formula, system, method, remark, Ω_rel at q = 0 [Å^3], "dE_f/dε for biaxial strain in the (001) plane, tension positive, q = 0 [meV/%]", "strain derivative of the defect formation energy under uniaxial tension along [100], charge state 0 [meV/%]"
baddeleyite-type hafnium dioxide, "La-for-Hf substitution neighboring a Nb-for-Hf substitution, in its lowest form at each charge", HSE, not checked against measurements, 10.5, -174, -60